First-principles data

At the HSE level, interstitial H in the Si3N4/Si(001) interface region (0.3 Å into the Si from interface 2, bonded to 1 N at charge +1, bonded to 1 N at charge -1) (remark: one site in one model; the H stays a proton, with its electrons on the stack's own atoms; this method missed its lab check) shows an effective correlation energy U (charge 0) of 0.35 eV.

According to r2SCAN ΔSCF on r2SCAN+rVV10 geometries, an O atom (in C8H21HfN2O; bonded to H and Hf, and to Hf of the surface; donating an H bond to O) of the adsorbed product of the step O-Hf(NEt2)3* + H2O → O-Hf(NEt2)2(OH)* + HNEt2 (earlier: Hf(NEt2)4 binds at O-H and loses NEt2 as HNEt2) on hydroxylated m-HfO2(-111) slab with 2.3 singly coordinated and 2.3 bridge-bonded OH groups per nm² of surface (θ = 0.76 nm⁻²) (remark: not checked against measurements; the product may have lower forms) has a core-level O 1s binding-energy shift (relative to O bonded to 2 H in gaseous H2O) of -3.20 eV, an initial-state part of the O 1s shift (relative to O bonded to 2 H in gaseous H2O) of 0.15 eV and a final-state (screening) part of the O 1s shift (relative to O bonded to 2 H in gaseous H2O) of -3.35 eV.

At the r2SCAN-D4//ωB97X-D3(BJ) level, gaseous GeH3(OiPr) (name: isopropoxygermane) (remark: not checked against measurements) shows a vertical ionization energy of 9.42 eV and an adiabatic ionization energy of 8.95 eV.

At the LDA level, o-Hf0.5Zr0.5O2 (Pca2₁, polar) ((011) film with εxx = εyy = +2% in the film plane, one quasirandom Hf16Zr16O64 supercell, monodomain, index 1 for the long axis, index 3 for the polarization direction relative to fluorite) (remark: not checked against measurements) shows a piezoelectric constant d33,f of a clamped film (along its normal) of -2.75 pm/V.

At the LAK on r2SCAN geometries level, an O atom (bonded to 1 In and 2 Ga at 1.82 to 2.25 Å) in amorphous In-Ga-Zn oxide (In:Ga:Zn = 2:2:1) (defect-free, quenched sample 4) (remark: such values missed their lab check; a learned potential made the glass) shows a quadrupole coupling C_Q of ¹⁷O of 5.57 MHz.

At the DD-RSH-CAM level, an interstitial Co atom in B4C (space group Cm) shows a distance from the Co atom to its nearest neighbour, B (charge +2) of 2.02 Å, a distance from the Co atom to its nearest neighbour, B (charge +1) of 2.02 Å, a distance from the Co atom to its nearest neighbour, B (charge 0) of 1.95 Å and a distance from the Co atom to its nearest neighbour, B (charge -1) of 1.89 Å.

According to r2SCAN ΔSCF on r2SCAN+rVV10 geometries, a Cl atom (in Cl4Mo; bonded to Mo; one of 2 alike) of the adsorbed product of the step MoCl5 → MoCl4* + Cl* on bare α-Al2O3 (0001) substrate (θ = 0.73 nm⁻²) (remark: its lab check passed, but had no case like this; the product may have lower forms) has a core-level Cl 2p3/2 binding energy (from the vacuum level of the adsorbate-free surface, calibrated to one measured line) of 203.19 eV.

At the HSE06 ΔSCF on r2SCAN geometries level, an O atom (neighbours Ga at 1.85 Å (which has 5 O), Ga at 1.93 Å (6 O), In at 2.31 Å (5 O); 2.59 Å from the defect) at interstitial H (charge -1; as H on metal; nearest metals In at 1.9 Å, In at 2.0 Å, Zn at 2.8 Å, In at 2.9 Å and Ga at 3.2 Å) in a-In–Ga–Zn–O with cation ratio In:Ga:Zn = 1:4:1 (remark: not checked against measurements; a learned potential made the glass; usually not the lowest form at this charge; without the cell's charged background, about 0.2 eV higher per unit of positive charge) shows a core-level O 1s binding-energy shift (relative to its element's mean in the defect-free film) of -1.08 eV.

At the LDA level, P42/nmc ZrO2 containing 3.12% uncompensated V_O per O site (in-plane lattice fixed to that of the (111)-oriented polar phase under 0% biaxial strain, own lowest-energy orientation, Zr32O62 supercell) (remark: the same calculation in r2SCAN+rVV10 missed its lab check) shows a mean static permittivity (at fixed strain) of 41.5, a static permittivity normal to the film (at fixed strain, with its fourfold axis at about 55° to the film's normal) of 42.1, a lowest principal static permittivity (at fixed strain) of 20.4, a middle principal static permittivity (at fixed strain) of 48.7 and a highest principal static permittivity (at fixed strain) of 55.4.

According to DLPNO-CCSD(T)/CBS//B3LYP-D4 plus ωB97M-V/SMD solvation with no outer waters and a literature proton hydration energy, the acid dissociation equilibrium C5H2F6O2 ⇌ H⁺ + C5HF6O2⁻ in aqueous solution (ligand, in any protonation state: hexafluoroacetylacetonate) (remark: the same calculation in ωB97M-V/SMD missed its lab check; the method's mean absolute error on like measurements is 3.2 log units) has a pKa at 25 °C of 2.0.

At the optB88-vdW//rev-vdW-DF2 level, H–O bond scission of OH* to H* + O* over the Al/Sc termination of Al3Sc(111) (remark: not checked against measurements) shows a reaction energy (each species adsorbed separately) of -1.21 eV.

At the RPBE level, P substituting for Si at the Σ3 (112)[1-10] symmetric tilt grain boundary in fluorite CoSi2 (one solute atom per 1.04 nm²) (remark: not checked against measurements) shows a segregation energy from a substitutional site in bulk CoSi2 (negative if bound) (most stable site) of -0.03 eV.

According to PBE0-D3(BJ)//ωB97X-D3(BJ), the process SnFCl3(g) + e⁻ → SnFCl2(g) + Cl⁺(g) + 2e⁻ (remark: not checked against measurements) has a thermochemical threshold energy at 0 K of 16.46 eV.

At the HSE level, Pd-for-Mo substitution in a freestanding 2H-phase MoSe2 monolayer (remark: may be a broken-symmetry spin state; such sites, shapes and spins missed their lab check) shows a net spin moment (charge -1) of 1 μB and a net spin moment (charge -2) of 0.0 μB.

At the r2SCAN + Boltzmann transport with a constant relaxation time level, CaCd2 (space group Imma) (structure optimized with r2SCAN, axes chosen so that c > b > a) (remark: this method missed its lab check on Hall coefficients for a constant mean free path; a component's sign depends on the scattering that is assumed) shows an ordinary weak-field Hall coefficient at 295 K (negative if electron-like) (field along a) of 0.041 ×10⁻¹⁰ m³/C, an ordinary weak-field Hall coefficient at 295 K (negative if electron-like) (field along b) of 3.05 ×10⁻¹⁰ m³/C, an ordinary weak-field Hall coefficient at 295 K (negative if electron-like) (field along c) of 0.525 ×10⁻¹⁰ m³/C and an ordinary weak-field Hall coefficient at 295 K (negative if electron-like) (averaged over directions) of 1.21 ×10⁻¹⁰ m³/C.

At the HSE level, Ge incorporated on the N sublattice in wurtzite GaN (space group P6_3mc) (charge +2, spin 3/2, about C3v symmetry, nucleus: Ge with 4 Ga at 2.39 to 2.41 Å, part of the defect and with the most spin) (remark: the isotropic part lacks core polarization) shows a principal ⁷³Ge hyperfine value (smallest in size) of 18.1 MHz, a principal ⁷³Ge hyperfine value (middle in size) of 18.6 MHz and a principal ⁷³Ge hyperfine value (largest in size) of 18.6 MHz.

At the HSE06 on r2SCAN+rVV10 geometries level, wurtzite AlN with Zn on 25% of the cation sites and Si on 25% of the cation sites (stress-free, one quasi-random Al24Zn12Si12N48 cell, uniform polarization reversal through the layered hexagonal structure) (remark: not checked against measurements) shows a switching barrier of 388.2 meV per formula unit.

At the r2SCAN+rVV10//rev-vdW-DF2 level, cyclo[CH(Si)CHCHCHCH](ads) on HfSi(210) (Si-terminated, axis convention b < c < a) (remark: the same calculation in rev-vdW-DF2 missed its lab check) shows a formation energy (against SiH4(g), CH4(g) and H2(g)) of 6.05 eV.

At the transition-state theory on r2SCAN+rVV10 level, Cu adatom on Cu(110), 1.5% biaxial compression (remark: not checked against measurements) shows a rate per path of hopping in the easiest direction (25 °C) of 7e+06 s⁻¹, a rate per path of hopping in the easiest direction (100 °C) of 9.2e+07 s⁻¹, a rate per path of hopping in the easiest direction (250 °C) of 1.7e+09 s⁻¹ and a rate per path of hopping in the easiest direction (400 °C) of 8.8e+09 s⁻¹.

According to ωB97X-D3(BJ), gaseous CuMe2⁻ (singlet, anion of: dimethylcopper) has a zero-point energy of 1.832 eV.

At the transition-state theory on HSE06-D3(BJ)//r2SCAN+rVV10 level, the reaction O-MoCl4* + iPrOH → O-MoCl3(OiPr)* + HCl (co-reactant's ligand exchange; following O-H* + MoCl5 → O-MoCl4* + HCl; the grafted Mo is bonded to one O of the surface) on SiO2(101) surface (α-cristobalite) bearing 4.9 OH/nm² as single silanols (slab model with a 1.63 nm² lateral cell) (remark: r2SCAN+rVV10 missed its lab check on barriers; the products lie above the transition state) shows a log10 of the rate constant of crossing the barrier in s⁻¹ (from the adsorbed state, 100 °C) of 2.3, a log10 of the rate constant of crossing the barrier in s⁻¹ (from the adsorbed state, 200 °C) of 4.4, a log10 of the rate constant of crossing the barrier in s⁻¹ (from the adsorbed state, 300 °C) of 5.8 and a log10 of the rate constant of crossing the barrier in s⁻¹ (from the adsorbed state, 400 °C) of 6.7.

At the RPBE//r2SCAN+rVV10 level, the etch step (*Si)GeHF2 + H2O(g) → *SiH + GeHF2(OH)(g) (H2O breaking the last Ge-Si back bond) on Si(111) capped by a monolayer of H, one on each topmost Si (periodic surface cell, 1.15 nm² in area) (remark: r2SCAN+rVV10 missed its lab check on barriers) shows an activation barrier (from the adsorbed state) of 1.82 eV, a transition-state energy (relative to the separated reactants) of 1.95 eV, a reverse barrier (from the adsorbed products) of 1.84 eV and an overall barrier (largest rise from any state to a later one, desorption included) of 1.95 eV.

At the transition-state theory on r2SCAN+rVV10 level, (2,4-dimethylpentadienyl)(ethylcyclopentadienyl)ruthenium adsorbed on a full inhibitor layer of butanal (bound by butanal → C4H7O* + ½ H2; 5.6 per nm²), less one molecule per cell, on pristine TiN(100) (1.78 nm² of surface per supercell) (remark: not checked against measurements; with estimated vibrations) shows a Arrhenius activation energy of molecular desorption (250 °C) of 0.68 eV, a log10 of the prefactor of molecular desorption in s⁻¹ (250 °C) of 18.9, a log10 of the rate constant of molecular desorption in s⁻¹ (150 °C) of 10.7 and a log10 of the rate constant of molecular desorption in s⁻¹ (250 °C) of 12.3.

According to HISS, amorphous InGaZnO4 with one O atom replaced by N (at an O site with original bond lengths of 1.83 and 1.85 Å (Ga–O) and 1.96 Å (Zn–O)) (remark: a learned potential made the glass; not checked against measurements, and a related check on crystals missed; one site in one model) has a reaction energy of filling the O vacancy (negative if favourable) (from ½N2, charge 0 when empty and -1 when filled, Fermi level at the conduction band minimum) of -0.52 eV and a reaction energy of filling the O vacancy (negative if favourable) (from ½N2, charge +2 when empty and -1 when filled, Fermi level at the conduction band minimum) of -1.12 eV.